{"formula": "LiSb3O8", "sg": "C2/m", "xc": "r2SCAN meta-GGA", "heat of formation [eV atom⁻¹]": -1.4}
{"formula": "ordered Hg0.6Cd0.4Se", "sg": "R-3m, No. 166", "xc": "PET-OMat-S (machine-learned potential)", "heat of formation [eV atom⁻¹]": -0.2}